PBEsol predicts that rhombohedral ordered PdSe₁.₂₅S₀.₇₅ (#146) (remark: doubtful: it includes the strain energy of another functional's geometry) has a mixing energy relative to PdSe₂ and PdS₂ in the Pa3̄ structure of 33.08 meV per atom.